Calculations on the reaction C2H2* → 2 CH* on Ir(111) precovered with 23.3 B per nm² (1.03 nm² cell) with rev-vdW-DF2 (remark: the saddle has no imaginary mode on a rigid slab; the surface itself rearranges; the layer rearranges into a higher form than its reference, and a lower one may exist; the search may have missed a lower arrangement of the layer) yield a d_TS(C–C) of the breaking bond of 2.59 angstrom, a net Bader charge on the adsorbate in the activated complex of -2.94 e and a ZPVE correction to the forward barrier height of -0.08 eV.
With r2SCAN+rVV10, we obtain for SiH3(NiPr2) adsorbed on bare monoclinic HfO2(-111) (coverage 0.76 per nm², reacted: split into SiC6H16N (on O) and H (on Hf), 1 Si-H bond opened) (remark: not checked against measurements; other products may be lower) an adsorption energy with surface reaction, referenced to the gas-phase molecule (exothermic negative) of -1.86 eV.
Calculations on a free-standing (101) slab of tetragonal (P42/nmc) ZrO2 with 8 cation layers (hkl for a 3.6 × 3.6 × 5.2 Å cell, adsorbate-free, in-plane cell optimized, areas quoted as cleaved) with one-shot HSE06 on r2SCAN+rVV10 orbitals and geometries (remark: not checked against measurements) yield a surface energy σ (mean of both faces) of 1.0 J m⁻², a relative energy with the bulk monoclinic (P21/c) phase set to zero of 282.5 meV per cation and a parent-crystal ΔE vs. bulk monoclinic (P21/c) of 96.6 meV per cation.
With PBE0-D3(BJ)//ωB97X-D3(BJ), we obtain for the unimolecular decomposition of BBr2I(g) to BBrI(g) and Br(g) (remark: not checked against measurements) a bond dissociation energy at 0 K of 4.16 eV.
With harmonic transition-state theory on RPBE//rev-vdW-DF2, we obtain for the reaction cyclo[C(CH(CH3)2)CHCH2C(CH3)CHCH]* → cymene* + H* on Ru(10-11) (cymene: p-cymene) (remark: the saddle is mainly another motion than the bond's breaking) a log10 of the forward rate coefficient in s⁻¹ at 200 °C of 9.5, a log10 of the forward rate coefficient in s⁻¹ at 300 °C of 10.1, a log10 of the forward rate coefficient in s⁻¹ at 400 °C of 10.6 and a log10 k_b (s⁻¹ per site, unit coverages) at 300 °C of 2.2.
Calculations on the reaction CH2* → CH* + H* on Si/Ti-terminated C54-TiSi2(131) (axes a < b < c) with harmonic transition-state theory on RPBE//rev-vdW-DF2 yield a log10 of the forward rate coefficient in s⁻¹ at 200 °C of 5.4, a log10 of the forward rate coefficient in s⁻¹ at 300 °C of 6.7, a log10 of the forward rate coefficient in s⁻¹ at 400 °C of 7.7 and a log10 k_b (s⁻¹ per site, unit coverages) at 300 °C of 8.4.
With r2SCAN+rVV10//rev-vdW-DF2, we obtain for H2* dissociation into 2 H* on the Co/Si-terminated CoSi(100) surface (remark: the same calculation in rev-vdW-DF2 missed its lab check; the slab's lower magnetic state isn't used) a forward activation barrier from the adsorbed reactant of 0.42 eV and a TS energy vs. gas-phase reactant of -0.41 eV.
Calculations on the reaction Si-CH3 + H2 → Si-H + CH4 of one molecule with one Si-CH3 bond in Si22C22O33H66 supercell representing low-k OSG (SiCOH) with one terminal methyl per Si (averaged over 3 representative bonds) with r2SCAN+rVV10 (remark: barely checked against measurements; the glass is a bond-switching model; probably about 0.2 eV too low, to judge by coupled cluster on molecules) yield a relative TS energy ΔE_TS (w.r.t. the gas-phase reactant and guest-free glass) of 3.01 eV and an activation energy E_a from the lowest-energy pre-reaction state at the bond of 3.05 eV.
With HSE06 on r2SCAN geometries, we obtain for an O atom (bonded to 2 In and 2 Zn; 3.05 Å from the defect) at an O vacancy (charge 0; the missing O was bonded to 2 In, 1 Ga and 1 Zn; nearest metals Ga at 1.7 Å, In at 2.1 Å, In at 2.4 Å, Zn at 2.7 Å and Zn at 2.9 Å) in amorphous multicomponent oxide with In, Ga and Zn cations in a mole ratio of 2:1:3 (remark: such values missed their lab check; a learned potential made the glass; it may ionize in a larger cell; the sign means little, as η is near 1) a ¹⁷O quadrupole coupling constant (C_Q) of -3.36 MHz.
With DFT (PBEsol), we obtain for an interstitial boron atom at a ⟨100⟩-type edge dislocation in W (Im-3m) (b = ⟨100⟩, line direction ⟨011⟩, slip plane (011), defect spacing of 8.9 Å along the line) a B nearest-neighbour distance at the dislocation core of 2.31 angstrom, a Löwdin atomic charge of B at the dislocation core of -0.88 e, a distance of the lowest-energy site from the dislocation core centre of 1.0 angstrom and an excess Voronoi volume of its most stable site in the clean dislocation core of 12.7 %.
Calculations on an In_{Ta} center in cubic TaC with DFT (PBEsol) (remark: not checked against measurements) yield a V_rel of 4.1 Å3, a formation energy sensitivity to equibiaxial tensile strain in the (001) plane, ∂E_form/∂ε of -146 meV/% and a formation energy change per unit tensile strain under [100] uniaxial stress of -63 meV/%.
With r2SCAN+rVV10, we obtain for polar orthorhombic (Pca21) HfO2 with Y on 6.25% of the cation sites, compensating vacancies on 1.56% of the O sites and uncompensated vacancies on 3.12% of the O sites (stress-free, one quasi-random Hf30Y2O61 cell) (remark: an electronic state is unsure) a density of 10.129 g/cc and an effective polar optical phonon frequency of 312 1/cm.
Calculations on a surface O atom (bonded to Al, and to Si of the adsorbate; 0.5 Å above the adsorbate-free surface's top heavy atom) beside intact adsorbed Si2Cl6 on surface-hydroxylated (0001) α-Al2O3 (areal density of bridging OH = 15.3 nm⁻²) (θ = 0.73 nm⁻²) with r2SCAN ΔSCF on r2SCAN+rVV10 geometries (remark: its lab check passed, but had no case like this; partly dissociated, with a bond stretched by over 18%; a bond of the surface opens) yield an O 1s BE (vs. E_vac of the adsorbate-free surface, one-point calibration to experiment) of 534.71 eV, an O 1s BE shift from the substrate signal of 0.47 eV, an initial-state part of BE(O 1s) − BE(substrate O 1s) of 0.59 eV and a relaxation contribution to the O 1s chemical shift with respect to the substrate peak of -0.12 eV.
With r2SCAN-D4//ωB97X-D3(BJ) (ωB97X-V for some structures), we obtain for the pre-reaction complex of the gas-phase oxidative addition Ru(C6H6) + SiH2Cl2 → Ru(SiH2Cl)(C6H6)Cl (S = 1) (remark: not checked against measurements) an enthalpy relative to the separated reactants at 298 K of -10.0 kJ mol⁻¹.
With unimolecular rate theory on ωB97M-V//PBE0-D3(BJ), we obtain for gaseous NbF4 (10 Pa in a N2 background of 100 Pa) (remark: this method missed its lab check on main-group rates; a ground state's spin is unsure) a log k upper limit (base 10, k in s⁻¹) for total one-step unimolecular decomposition at 100 °C of -59.8, a log k upper limit (base 10, k in s⁻¹) for total one-step unimolecular decomposition at 200 °C of -43.6, a log k upper limit (base 10, k in s⁻¹) for total one-step unimolecular decomposition at 300 °C of -33.2 and a log k upper limit (base 10, k in s⁻¹) for total one-step unimolecular decomposition at 400 °C of -26.0.
With scalar-relativistic r2SCAN, we obtain for an isolated pair of neutral Y atoms (lowest electronic state found, spin-unrestricted) a ⟨S^2⟩ at 0.3 Å separation of 0.00, a ⟨S^2⟩ at 0.35 Å separation of 0.00, a ⟨S^2⟩ at 0.4 Å separation of 0.00, a ⟨S^2⟩ at 0.45 Å separation of 0.00, a ⟨S^2⟩ at 0.5 Å separation of 2.01 and a ⟨S^2⟩ at 0.6 Å separation of 2.00.
Calculations on H2S adsorbed on bare GaAs(110) (coverage 0.74 per nm², intact) with rev-vdW-DF2//r2SCAN+rVV10 (remark: the same calculation in r2SCAN+rVV10 missed its lab check) yield an adsorption energy (negative if bound) of -0.74 eV.
With scalar-relativistic r2SCAN, we obtain for an isolated neutral V–Cd atom pair (state: lowest found, ratio: interaction energy / unscreened nuclear repulsion energy) (remark: not checked against measurements) a screening function χ at an internuclear separation of 0.6 Å of 0.0386, a screening function χ at an internuclear separation of 0.7 Å of 0.0254, a screening function χ at an internuclear separation of 0.8 Å of 0.0172 and a screening function χ at an internuclear separation of 0.9 Å of 0.0121.
With r2SCAN meta-GGA, we obtain for LuRh3B2 (P6/mmm) (remark: not checked against measurements) a Lu s contribution to the projected density of states at the Fermi level of 3 %, a Lu d-orbital share of the PDOS at E_F of 16 %, a Rh s contribution to the projected density of states at the Fermi level of 4 %, a Rh p contribution to the projected density of states at the Fermi level of 3 %, a Rh d-orbital share of the PDOS at E_F of 54 % and a B s contribution to the projected density of states at the Fermi level of 2 %.
Calculations on delta-Ni2Si (DFT-r2SCAN optimised structure, b_0 < a_0 < c_0) with r2SCAN meta-GGA yield an areal ballistic conductance for transport normal to the (001) plane of 0.601 ×10¹⁵ S/m², an areal ballistic conductance for transport normal to the (100) plane of 0.676 ×10¹⁵ S/m², an areal ballistic conductance for transport normal to the (010) plane of 0.642 ×10¹⁵ S/m², an areal ballistic conductance for transport normal to the (110) plane of 0.671 ×10¹⁵ S/m², an areal ballistic conductance for transport normal to the (101) plane of 0.674 ×10¹⁵ S/m² and an areal ballistic conductance for transport normal to the (011) plane of 0.636 ×10¹⁵ S/m².
Calculations on RuCl2(CO)3 adsorbed on Al-terminated RuAl(100) with optB88-vdW//rev-vdW-DF2 (remark: the same calculation in rev-vdW-DF2 missed its lab check on binding energies; some starts fell apart, so it may be short-lived) yield an adsorption free energy in the harmonic approximation at 200 °C and 10 Pa of -3.21 eV, an adsorption free energy in the harmonic approximation at 300 °C and 10 Pa of -2.93 eV and an adsorption free energy in the harmonic approximation at 400 °C and 10 Pa of -2.65 eV.
With PBE0-D3(BJ)//ωB97X-D3(BJ), we obtain for the gas-phase dissociative ionization e⁻ + MnO2F → MnOF⁺ + O + 2 e⁻ (remark: not checked against measurements; a ground state's spin is unsure) a minimum energy thermochemically required for the reaction at 0 K of 13.66 eV.
With LC-ωPBE-D3(BJ)/SMD//B3LYP-D4 with no outer waters, we obtain for the aqueous conversion of [MoO3(C2H4NO2)(H2O)]⁻ (distorted octahedral, singlet, ligand bound by 1 amine N and 1 carboxyl O) to [MoO3(C2H4NO2)]⁻ (trigonal bipyramidal, singlet, ligand bound by 1 amine N and 1 carboxyl O) (balanced by liquid water; ligand, in any protonation state: glycinate) (remark: not checked against measurements) a ΔG°(25 °C) of -9.2 kJ mol⁻¹.
Calculations on the reaction MnO(OH)2(g) + e⁻ → Mn(OH)2⁺(g) + O⁻(g) + e⁻ with PBE0-D3(BJ)//ωB97X-D3(BJ) (remark: not checked against measurements) yield a minimum energy thermochemically required for the reaction at 0 K of 10.78 eV.
Calculations on the gas-phase ligand exchange ScCl3 + SiH(CH3)3 → ScHCl2 + SiCl(CH3)3 with collision-limit rate theory on PW6B95-D3(BJ)//ωB97X-D3(BJ) (remark: not checked against measurements; no saddle was found, and the real rate may be far lower) yield a log10 of an upper limit on the rate constant (cm³ molecule⁻¹ s⁻¹) at 100 °C in the high-pressure limit of -24.1, a log10 of an upper limit on the rate constant (cm³ molecule⁻¹ s⁻¹) at 200 °C in the high-pressure limit of -20.8, a log10 of an upper limit on the rate constant (cm³ molecule⁻¹ s⁻¹) at 300 °C in the high-pressure limit of -18.6 and a log10 of an upper limit on the rate constant (cm³ molecule⁻¹ s⁻¹) at 400 °C in the high-pressure limit of -17.1.
With r2SCAN meta-GGA, we obtain for a Ga atom (bonded to 4 O at 1.80 to 1.89 Å) (the lower in coupling of 2 such) in amorphous gallium zinc oxide with an atomic Ga:Zn ratio of 2:1 (no defects, quench #2) (remark: such values missed their lab check; a learned potential made the glass) a ⁷¹Ga quadrupolar coupling constant C_Q of -23.3 MHz and a quadrupolar asymmetry parameter η_Q of 0.60.
With r2SCAN+rVV10//rev-vdW-DF2, we obtain for TaI4 adsorbed on Si-terminated TaSi2(10-12) (remark: the same calculation in rev-vdW-DF2 missed its lab check on binding energies) an adsorption free energy in the harmonic approximation at 200 °C and 10 Pa of -2.36 eV, an adsorption free energy in the harmonic approximation at 300 °C and 10 Pa of -2.07 eV and an adsorption free energy in the harmonic approximation at 400 °C and 10 Pa of -1.79 eV.
With RPBE on r2SCAN+rVV10 geometries, we obtain for a ferroelectric Pca2_1 HfO2(001) film sandwiched between N-terminated NbN(111) electrodes under short-circuit conditions (8 cation monolayers, rocksalt NbN epitaxially strained to the ferroelectric, atomically sharp interfaces, monodomain, P referenced to the Fm-3m fluorite phase) (remark: not checked against measurements; an electrode reconstructed) an internal electric field along the film normal (positive along the polarization) of 5.5 MV/cm.
With r2SCAN+rVV10, we obtain for Ti2/Al(111) (minimum-energy surface-parallel geometry) a shortest Ti-Ti distance in the cluster of 2.35 angstrom, a d_min to surface Al of 2.56 angstrom, a net Hirshfeld spin moment of the cluster of 2.0 μ_B and an adhesion energy of the cluster to the support, without cluster relaxation energy (positive = attractive) of 5.37 eV.
With ωB97M-V//ωB97X-D3(BJ), we obtain for the gas-phase dissociative ionization e⁻ + BBr3(SMe2) → BBr3⁺ + Me2S + 2 e⁻ (remark: not checked against measurements) a minimum energy thermochemically required for the reaction at 0 K of 11.19 eV.
With PBE0-D3(BJ)//ωB97X-D3(BJ), we obtain for the gas-phase dissociative ionization e⁻ + SiMe2(SiMe3) → SiMe2⁺ + SiMe3 + 2 e⁻ (remark: not checked against measurements) a minimum energy thermochemically required for the reaction at 0 K of 10.09 eV.
Calculations on SiH2Cl2 adsorbed on bare bixbyite In2O3(111) (coverage 0.56 per nm², reacted: split into SiH2Cl (on O) and Cl (on In), 1 Si-Cl bond opened) with rev-vdW-DF2//r2SCAN+rVV10 (remark: not checked against measurements; other products may be lower) yield an adsorption energy with surface reaction, referenced to the gas-phase molecule (exothermic negative) of -2.67 eV.